## Ba2SrV2O8 in R-3m
r2SCAN results
Sr quadrupolar coupling magnitude: 80.0 MHz
highest ν_NQR(Sr): 13.3 MHz
V_zz at the V nucleus: -0.47 ×10²¹ V/m²
quadrupole asymmetry parameter for vanadium: 0.00
V quadrupolar coupling magnitude: 0.585 MHz
highest ν_NQR(V): 0.125 MHz

## MgAg5 in Amm2
r2SCAN results
width of the energy range where the principal components of Re ε differ in sign: 0.00 eV
average interband contribution to Im(ε) in the 800–2500 nm range: 26

## MgTaMoO6 in P42nm
HSE06 results
highest Mo on-site moment magnitude within atom-centered spheres: 0.53 Bohr magnetons

## C14H6Cl2F4N6 in P21/c
r2SCAN+rVV10 results
formation energy: -0.18 eV per atom